First-principles data

Compound & Symmetry & Case & Theory & Lowest zone-centre optic mode frequency (negative when imaginary) [cm-1] & Mean clamped-ion dielectric constant & Directionally averaged long-wavelength refractive index & Birefringence n∥ − n⊥ relative to the optic axis \\
\hline
tetragonal ordered Mg0.6Zn0.4Te & #119 & +0.75% [001] uniaxial strain & GGA-PBEsol & 31.62 & 6.819 & 2.611 & -0.036 \\